| Formula | System | Functional | Remark | Segregation energy at the most favourable site relative to the corresponding bulk Al3Sc site, negative if bound [eV] |
|---|---|---|---|---|
| Al_Sc substitution at the Σ5 (310)[001] STGB in Cu3Au-type Al3Sc | segregant areal density 0.95 nm^-2 | PBEsol | not checked against measurements | -0.95 |